First-principles data

1. NaLiBe2Sb2 (P4mm): DFT-LDA calculated energy band gap 0.9 eV
2. Y₄AgZn (No. 123): r2SCAN meta-GGA cell parameter a 3.577 Å, c-axis length 12.66 Å, calculated density 5.421 g/cc, average nearest-neighbour interatomic distance 3.096 Å, smallest interatomic separation 3.064 Å
3. Fe₂Si₈As₃P₅ (No. 1): PET-OMat-S (machine-learned potential) formation enthalpy -0.2 eV atom⁻¹
4. LuRhSn (P-62m), (10-10) surface, 6.5 Å film: HSE06 hybrid DFT calculated energy band gap 0.0 eV
5. Cd₂OSe (No. 62), (100) surface, 9.0 Å thick: r2SCAN meta-GGA VBM depth below vacuum 4.9 eV
6. ScZr₂N₃ (No. 164): HSE06 hybrid DFT calculated energy band gap 0.0 eV
7. Sr₂CN₂F₂ (No. 164), (101̄1) surface, 9.6 Å thick: PET-MAD-S 1.6 (machine-learned potential) surface energy σ 0.4 J m-2
8. ScZn₂ (No. 189), neutral Sc monovacancy, 27-atom supercell: r2SCAN+D3(BJ) mean density of states in a window of roughly ±0.4 eV centred on EF 0.564 states/eV per atom
9. Co₂MoSi₃ (No. 160), Ge-for-Si substitution (site 1 of 3), substituted fraction x = 1/12: mBEEF (remark: doubtful: it includes the strain energy of another functional's geometry) substitution energy 0.3 eV
10. In₆Al₇ (No. 166), (101̄1) surface, 14.3 Å thick: r2SCAN meta-GGA surface energy σ 0.6 J m-2
11. Y₄RhAl (No. 216): DFT (PBEsol) mean density of states in a window of roughly ±0.4 eV centred on EF 0.850 states/eV per atom
12. CaMgIn (Pnma), (001) surface, 8.7 Å film: r2SCAN meta-GGA average nearest-neighbour interatomic distance 3.035 Å, vertical distance between the film's topmost and bottommost nuclei 7.179 Å, smallest interatomic separation 2.902 Å
13. Zr₂Ni₂Sb, (100)-oriented film, thickness: approx. 10 Å, indexing: ordered cell, substitution: Au for outermost Ni: rMS-RPBEl calculated energy band gap 0.0 eV
14. ScTiIr (No. 62), (001) surface, 7.7 Å thick: HSE12s (remark: doubtful: it includes the strain energy of another functional's geometry) surface energy σ 1.8 J m-2
15. Fr₂KAlCl₆ (No. 225), (110) surface, 11.2 Å thick: HSE06 hybrid DFT calculated energy band gap 5.1 eV
16. Cs2PtF4Cl2 (I4/mmm), K substituting for Cs, 1 in 8: HSE03 calculated maximum bandgap in the neighbourhood of the Fermi energy 3.233 eV, calculated HOMO-LUMO gap 3.233 eV
17. kagome-staircase Ni₃V₂O₈, Cu-for-Ni substitution (site 2 of 2), substituted fraction x = 1/6: r2SCAN meta-GGA largest single-site spin moment (m_max) 1.644 μB
18. In2Ga5Sb7 (Cm): r2SCAN+SOC formation enthalpy -0.2 eV atom⁻¹
19. Hf₄InC₂As (No. 187), (112̄0) surface, 8.3 Å thick: r2SCAN meta-GGA WF 3.6 eV
20. Ba₂GeNAs (No. 11), (010) surface, 8.4 Å thick: PET-MAD-S 1.6 (machine-learned potential) surface energy σ 0.5 J m-2
21. YInSe₃ (No. 161), (112̄0) surface, 14.1 Å thick: PET-MAD-S 1.6+D3(BJ) (machine-learned potential) surface energy σ 0.6 J m-2
22. InAl₃As₃Sb (No. 8): HSE06 hybrid DFT average volume per atom 26 Å^3/atom
23. InSn (No. 59), (001) surface, 6.7 Å thick: HISS mean density of states in a window of roughly ±0.2 eV centred on EF 0.310 states/eV per atom
24. Pt₄Cu₅ (No. 139): r2SCAN meta-GGA formation enthalpy -0.1 eV atom⁻¹
25. TiSiNbGe₃ (No. 5), neutral Ge monovacancy (next to 3 Ge, 3 Nb, 2 Si and 2 Ti), supercell size: 36 atoms, reference: pure elements: PET-MAD-S 1.6 (machine-learned potential) energy of formation 1.3 eV
26. Mn₂CoZn (No. 99), (110) surface, 8.0 Å thick: DFT (PBEsol) (remark: doubtful) net magnetization 1.0 μB/atom
27. Ca₃Ir₂Si₄ (No. 12), neutral antisite Ir on the Si sublattice (next to 3 Ir), supercell size: 27 atoms, reference: pure elements: PET-MAD-S 1.6 (machine-learned potential) energy of formation 2.1 eV
28. GdNi₃PdIn (No. 160): SevenNet-0 (machine-learned potential) Debye temperature from elastic wave velocities 244.8 K
29. Cs₅F₄Cl (No. 12), neutral H interstitial defect, supercell size: 30 atoms, reference: pure elements: SevenNet-l3i5 (machine-learned potential) (remark: doubtful: the cell's symmetry or starting geometry may have kept it from a lower structure) energy of formation 0.7 eV
30. CoPdNi2 (P4/mmm), (110) surface, 3.6 Å film: PBEsol+DMFT largest paramagnetic-state d-shell local moment at long times 1.780 μB, largest instantaneous d-shell magnetic moment 1.922 μB
31. YPt6Ga (P4/mmm), Pd substituting for Pt (next to 2 Ga, 8 Pt and 2 Y), 1 in 24: HSE06 hybrid DFT substitution energy 0.0 eV
32. Ti₄Fe₃Pd (No. 123): BEEF-vdW mean density of states in a window of roughly ±0.4 eV centred on EF 0.863 states/eV per atom, spin polarization near EF 20.61 %, largest single-site spin moment (m_max) 0.659 μB